{"formula": "SiH2Cl2* dissociation to SiHCl2* + H* over Si-precovered, Si-terminated tetragonal WSi2(112) (14.5 adatoms/nm²)", "case": "A = 1.24 nm²", "xc": "harmonic transition-state theory on r²SCAN+rVV10//rev-vdW-DF2", "remark": "the same calculation in rev-vdW-DF2 missed its lab check on clean surfaces' barriers; the surface itself rearranges; the layer rearranges into a lower form than its reference; an adsorbed state may be short-lived; the search may have missed a lower arrangement of the layer", "log₁₀ of the forward rate constant kf (s⁻¹) at 200 °C": 8.2, "log₁₀ of the forward rate constant kf (s⁻¹) at 300 °C": 8.8, "log₁₀ of the forward rate constant kf (s⁻¹) at 400 °C": 9.2}
{"formula": "reaction Hf(cyclo[CCHCHCHCH])(NH)Cl* → Hf(NH)Cl* + cyclo[CCHCHCHCH]* on Hf/N-terminated HfN(100)", "xc": "RPBE//rev-vdW-DF2", "remark": "the saddle has no imaginary mode on a rigid slab; a much lower path may exist; DFT didn't follow the whole path", "ETS − EIS, with the adsorbed reactant as initial state [eV]": 2.47}
{"formula": "amorphous In-Ga-Zn oxide (In:Ga:Zn = 1:3:2)", "case": "O atom (bonded to 1 In, 1 Ga and 1 Zn; to 1 In, 2 Ga and 1 Zn without the defect; 3.15 Å from the defect) at an O vacancy with one H 2.1 Å away (charge -1; as H on metal; the missing O was bonded to 1 In, 1 Ga and 1 Zn; the metals nearest to the vacant site are Zn at 1.5 Å, Ga at 1.6 Å, In at 2.4 Å, Ga at 3.1 Å and Zn at 3.3 Å)", "xc": "r²SCAN", "remark": "not checked against measurements; a learned potential made the glass; the structure isn't a minimum in HSE06; metals trap two of the electrons, and in HSE06 such forms are almost never as stable as charge +1; without the cell's charged background, about 0.2 eV higher per unit of positive charge; with the core hole its sign may differ", "initial-state oxygen 1s core-electron binding energy minus its mean value in the film without defects [eV]": 0.18, "O 1s binding energy shift in the initial-state approximation, relative to the same atom without the defect [eV]": 0.09}
{"formula": "SnCl4 + GeH3 → SnCl3 + GeH3Cl (abstraction, gas phase)", "xc": "r²SCAN-D4//ωB97X-D3(BJ)", "enthalpy of reaction at 298 K [kJ mol⁻¹]": -66.0}
{"formula": "amorphous Ga-Zn oxide (Ga:Zn = 1:1)", "case": "Zn atom (bonded to 6 O; 3.81 Å from the defect) at an O vacancy (charge 0; the missing O was bonded to 2 Ga and 2 Zn; nearest metals Ga at 1.2 Å, Ga at 1.6 Å, Zn at 2.4 Å, Zn at 2.4 Å and Zn at 3.4 Å)", "xc": "HSE06 on r²SCAN geometries", "remark": "such values missed their lab check; a learned potential made the glass", "⁶⁷Zn C_Q [MHz]": 15.5}
{"formula": "cubic indium arsenide", "sg": "F-43m", "case": "Mn-on-In substitution, q = -1, 5 unpaired spins", "xc": "r²SCAN", "remark": "the host's gap nearly or wholly closes in this functional", "Mn self-force constant (same in all directions) [eV/Å²]": 6.5}
{"formula": "zinc-blende ZnSe", "sg": "F-43m", "case": "missing Se atom neighboring an In-on-Zn substitution, charge +1, atom: Zn with 3 Se at 2.38 to 2.39 Å, 2.8 Å from the defect", "xc": "r²SCAN ΔSCF", "remark": "such values missed their lab check, which had only other elements", "ΔBE(Zn 2p) vs. defect-free bulk [eV]": 0.77, "initial-state component of the zinc 2p XPS chemical shift, referenced to the defect-free host [eV]": 0.79, "final-state contribution to the Zn 2p core-level shift relative to the perfect crystal [eV]": -0.02}
{"formula": "alpha-gallium nitride", "case": "Mg-on-Ga substitution neighboring a Li-on-Ga substitution, charge -1, spin 1, about Cs symmetry, nucleus: Ga with 4 N at 1.92 to 1.96 Å, 1.92 Å from the atom with the most spin, mean of 2 alike", "xc": "r²SCAN on HSE06 geometries", "CQ(⁶⁹Ga) [MHz]": 10.2, "net spin within the atom's Voronoi cell [electrons]": -0.006}
{"formula": "N dangling bond (backed by two Si) near the interface of Si3N4 on GaN(1-100)", "case": "a-Si3N4 side of interface 1, d = 1.5 Å", "xc": "HISS", "remark": "one site in one model; the same calculation in HSE06 missed its lab check", "Fermi level position above the GaN VBM where the stable charge state changes between +1 and 0 [eV]": 1.86, "Fermi level position above the GaN VBM where the stable charge state changes between 0 and -1 [eV]": 2.69}
{"formula": "near-interfacial V_O defect with one N atom added, a-Al2O3 on a-InGaZnO4", "case": "a-InGaZnO4 side of interface 1, d = 2.4 Å", "xc": "TASK", "remark": "one site in one model; a metastable level in HSE06; the defect moves or rebonds away from this site; includes a wider rearrangement of the stack; the same calculation in HSE06 missed its lab check", "thermodynamic charge-state transition energy (+5/+4) measured from the valence band top of amorphous InGaZnO4 [eV]": 1.36}
{"formula": "4H-SiC", "sg": "P63mc", "case": "Ti on Si's site next to interstitial F, 4H polytype, charge +1, nearly C3v symmetry, atom: the defect's F, with 1 C and 1 Ti as neighbours", "xc": "r²SCAN", "C-F-Ti angle [degrees]": 177}
{"formula": "initially bare Si(100), with buckled dimers (p(2×2)), then modified (added H: 3.4 per nm²)", "case": "recoil ejection of H from the surface, kick along the outward normal to the H atom, which has 1 H-Si bond to the surface and is outermost, 1.18 nm² cell at 0 K", "xc": "r²SCAN molecular dynamics", "remark": "this method missed its lab check on differences between elements' cohesive energies; from the kinematics of one elastic head-on hit from behind, so not a sputtering threshold", "minimum He ion energy needed to transfer the threshold recoil energy [eV]": 5.61, "minimum Ne ion energy needed to transfer the threshold recoil energy [eV]": 19.9, "minimum Ar ion energy needed to transfer the threshold recoil energy [eV]": 37.5, "minimum Kr ion energy needed to transfer the threshold recoil energy [eV]": 76.7, "minimum Xe ion energy needed to transfer the threshold recoil energy [eV]": 119, "minimum incident electron energy to transfer the threshold recoil energy [keV]": 1.65}
{"formula": "gas-phase proton-transfer reaction SnH3Cl + H2 → SnH4 + HCl", "xc": "transition-state theory with Eckart tunneling on CCSD(T)//ωB97X-D3(BJ)", "remark": "the same calculation in ωB97M-V missed its lab check on rates; its basis overbinds saddles with such heavy atoms, so the barrier is probably too low", "log10(k∞/cm³ molecule⁻¹ s⁻¹) at 100 °C": -38.9, "log10(k∞/cm³ molecule⁻¹ s⁻¹) at 200 °C": -33.1, "log10(k∞/cm³ molecule⁻¹ s⁻¹) at 300 °C": -29.3, "log10(k∞/cm³ molecule⁻¹ s⁻¹) at 400 °C": -26.6}
{"formula": "(0001) face of bare ruthenium", "case": "ordered monolayer of the phosphonic acid C18H39O3P (R-PO(OH)2 → RPO3* + H2, R = octadecyl), surface density 3.17 molecules per nm², 1 in each cell", "xc": "optB88-vdW on rev-vdW-DF2 geometries", "remark": "this kind of calculation missed its lab check; such changes were mostly too negative; noisy by about 0.05 eV", "coating-induced work function change [eV]": -0.98}
{"formula": "2H-aluminum nitride", "case": "nitrogen–aluminum divacancy, total magnetic moment 1 μB for q = -1 and 0 μB for q = -2", "xc": "r²SCAN", "remark": "such energies were too low in their lab check", "vertical PL energy, conduction band electron captured by the defect at q = -1 [eV]": 1.73, "vertical optical transition energy for electron ionization at q = -2 [eV]": 3.49, "vertical emission energy for radiative capture of a hole by the defect in charge state -2 [eV]": 1.41, "vertical valence-band-to-defect transition energy, initial charge -1 [eV]": 3.18}
{"formula": "a-InGaO (In:Ga = 1:1)", "case": "O atom (bonded to 2 In and 2 Ga; 2.11 Å from the defect) at an O vacancy (charge +2; the missing O was bonded to 3 In and 1 Ga; nearest metals In at 2.0 Å, In at 2.1 Å, Ga at 2.3 Å, In at 2.5 Å and Ga at 3.3 Å)", "xc": "LAK on r²SCAN geometries", "remark": "such values missed their lab check; a learned potential made the glass", "¹⁷O NMR quadrupolar coupling parameter C_Q [MHz]": -1.77}